According to ωB97M-V//PBE0-D3(BJ), the gas-phase reaction Zn(C2H5)F → ZnHF + C2H4 (remark: this method missed its lab check on main-group barriers) has an activation enthalpy at 298 K (one step) of 228.7 kJ/mol.

According to r²SCAN, an O atom (bonded to 1 In, 1 Ga and 1 Zn; 3.05 Å from the defect) at interstitial H (charge -1; as H on metal; nearest metals Ga at 1.5 Å, Ga at 3.2 Å and In at 4.0 Å) in reduced-density amorphous InGaZnO4 (ρ = 4.75 g cm⁻³) (remark: such values missed their lab check; a learned potential made the glass; usually not the lowest form at this charge) has a quadrupole coupling C_Q of ¹⁷O of 5.88 MHz and a field-gradient asymmetry η of 0.28.

According to r2SCAN+rVV10//rev-vdW-DF2, CH3CCHC adsorbed on Co/Si-terminated CoSi(100) (remark: the same calculation in rev-vdW-DF2 missed its lab check; the slab's lower magnetic state isn't used) has a formation energy (against CH4(g) and H2(g)) of 4.52 eV.

At the ωB97M-V//PBE0-D3(BJ) level, the gas-phase reaction Si(nPr)(NMe2)3 → SiH(NMe2)3 + propene (remark: not checked against measurements) shows a reaction enthalpy at 298 K of 119.8 kJ/mol, a Gibbs energy of reaction at 298 K and 1 bar of 67 kJ/mol, a Gibbs energy of reaction at 500 K and 1 bar of 29 kJ/mol and a Gibbs energy of reaction at 700 K and 1 bar of -8 kJ/mol.

At the HSE06-D3(BJ)//r2SCAN+rVV10 level, the reaction Al* + 3 F* + 3 SiBr4(g) → AlBr3(g) + 3 SiFBr3(g) at the added Al atom (originally bonded to 5 F) on α-AlF3(01-12) with one added AlF3 unit (1.92 nm² cell) (remark: r2SCAN+rVV10 missed its lab check on which materials etch) shows an overall reaction energy per atom removed of 2.37 eV.

According to r2SCAN-D4//ωB97X-D3(BJ), the gas-phase dissociation PtHMe3 → PtMe3 + H (remark: not checked against measurements) has a bond dissociation energy at 0 K of 2.29 eV.

According to ωB97M-V//ωB97X-D3(BJ), the gas-phase dissociation CF2Cl2⁻ (much stretched) → CFCl2⁻ + F (remark: not checked against measurements) has a dissociation energy at 0 K of 3.50 eV.

According to r²SCAN, an O atom (neighbours Zn at 1.96 Å (which has 4 O), Zn at 1.98 Å (5 O), Zn at 2.11 Å (4 O), In at 2.14 Å (5 O); 2.5 Å from the defect) at interstitial H (charge -1; as H on metal; nearest metals Ga at 1.7 Å, In at 1.8 Å, Zn at 2.7 Å, In at 3.2 Å and In at 3.3 Å) in amorphous indium gallium zinc oxide with an atomic ratio of In:Ga:Zn = 3:1:1 (remark: such values missed their lab check; a learned potential made the glass; usually not the lowest form at this charge) has a quadrupole coupling C_Q of ¹⁷O of -3.28 MHz and a field-gradient asymmetry η of 0.32.

At the dielectric-dependent range-separated hybrid r2SCAN level, substitutional Ti on the Mo site in freestanding 2H-MoS2 monolayer (remark: such values missed their lab check) shows a transition level above valence band (+1/0) of 0.27 eV, a transition level below conduction band (+1/0) of 2.48 eV, a transition level relative to the vacuum level (+1/0) of -6.38 eV, a transition level above valence band (0/-1) of 1.19 eV, a transition level below conduction band (0/-1) of 1.56 eV and a transition level relative to the vacuum level (0/-1) of -5.47 eV.

According to ωB97X-D3(BJ), gaseous SnMeI3⁻ (doublet, anion of: triiodo(methyl)tin) has a Hirshfeld charge on the Sn atom of 0.22 e, a Hirshfeld charge on the methyl ligand of -0.19 e, a Hirshfeld charge on each I atom of -0.34 e, a Hirshfeld spin population on the Sn atom of 0.34, a Hirshfeld spin population on the methyl ligand of 0.05 and a Hirshfeld spin population on each I atom of 0.20.

According to HSE06, polar orthorhombic (Pca21) Hf0.5Zr0.5O2 with S on 6.25% of the anion sites (cell and ions relaxed to zero stress, single Hf16Zr16O60S4 SQS cell) (remark: not checked against measurements) has a mean optical permittivity of 4.93.

At the transition-state theory on HSE06-D3(BJ)//r2SCAN+rVV10 level, the reaction MoOF4 → MoOF3* + F* at a full inhibitor layer of acetic acid (bound by AcOH + OH* → C2H3O2* + H2O; 3.4 per nm²) on amorphous SiO2 with 4.1 OH per nm² (1.45 nm² cell, gas at 10 Pa) (remark: not checked against measurements; one patch of a glass that a learned potential made; the slab has a lower form; with estimated vibrations) shows a log10 of the rate constant of the reaction from the adsorbed state in s⁻¹ (400 °C) of 1.0.

At the rev-vdW-DF2 level, the reaction MoO2(acac)2* + O* → MoO2(CH3C(O)CC(CH3)O)(acac)* + OH* on Mo(110) (acac: acetylacetonate) (remark: this method puts whole depositions too far uphill; close to its periodic image, so may depend on the cell's size) shows a reaction energy (each species adsorbed separately) of -0.04 eV.

According to transition-state theory on r2SCAN+rVV10, tetrakis(dimethylamido)hafnium adsorbed on a full inhibitor layer of 1,2,4-triazole (bound by triazole → C2H3N3*; 2.7 per nm²) on bare W(110) (1.48 nm² cell, gas at 10 Pa) (remark: not checked against measurements; with estimated vibrations) has a log10 of the equilibrium fractional coverage by the intact molecule, ignoring reactions (250 °C) of -6.3.

At the r²SCAN level, oxygen at the coincidence-lattice interface between the (111) face of Ir and the (001) face of TiN (interfacial solute density of one atom per 1.02 nm², 16:11 surface cells in coincidence at 4.3°, TiN side strained by 3.6% and 0.3%) (remark: not checked against measurements; an idealized interface, with no sites tried inside the TiN) shows a segregation energy from a substitutional site in bulk Ir (negative if bound) (most stable site) of -2.58 eV.

At the r2SCAN-D4//ωB97X-D3(BJ) level, the pre-reaction complex of the gas-phase ligand exchange RhCl(PF3)2 + BH3 → RhH(PF3)2 + BH2Cl (multiplicity = 1) (remark: not checked against measurements) shows an enthalpy at 298 K relative to the separated reactants of -116.2 kJ/mol.